- C2 La2 N4 O1 (C2/c), P substitutional on O, substituted fraction x = 1/6: HSE06 unit-cell edge length a 13.56 Å, cell length b 6.288 Å, c-axis lattice parameter 6.284 Å, average distance from the impurity site to the 4 nearest atoms 2.752 Å, volume change per atom 3.375 %
- Ca2 Ga2 O5 (Ima2): HSE06 unit-cell edge length a 14.57 Å, cell length b 5.577 Å, c-axis lattice parameter 5.361 Å
- Pd1 Sr1 Te1 (P6$_3$/mmc): r2SCAN unit-cell edge length a 4.648 Å, c-axis lattice parameter 8.526 Å
- Pd8 Pt1 Sr3 (C2/m): r2SCAN unit-cell edge length a 9.473 Å, cell length b 5.468 Å, c-axis lattice parameter 9.483 Å
- PuAl4 (Imma): PBEsol (remark: not the ground state) unit-cell edge length a 4.393 Å, cell length b 6.095 Å, c-axis lattice parameter 13.69 Å, volumetric mass density 6.379 g/cm^3, mean NN distance 2.759 Å, shortest nearest-neighbor distance 2.604 Å; vs expt.: density 6.02 g/cm³ (UAl4 type, X-ray density, X-ray diffraction)
- Ca1 Ga2 Ge1 Pd1 (I4mm): r2SCAN unit-cell edge length a 4.110 Å, c-axis lattice parameter 11.31 Å, volumetric mass density 6.234 g/cm^3, mean NN distance 2.630 Å, shortest nearest-neighbor distance 2.499 Å
- Hf2S2SeTe (Pm), In substituting for Hf (next to 2 S, 2 Se and 2 Te), 1 in 8: r²SCAN+D3(BJ) unit-cell edge length a 6.430 Å, cell length b 3.671 Å, c-axis lattice parameter 6.541 Å, average distance from the impurity site to the 6 nearest atoms 2.781 Å, volume change per atom 1.116 %
- CaZrTi2O7 (C2): HSE06 unit-cell edge length a 6.676 Å, cell length b 9.126 Å, c-axis lattice parameter 5.153 Å